Computed values

Calculations on a Ni_{B} center (next to 1 As and 3 P) in B₇P₂As₃Sb₂ (space group R3m, no. 160) (1 in 28) with AM05 (remark: doubtful: it includes the strain energy of another functional's geometry) yield a substitution energy of 0.83 eV.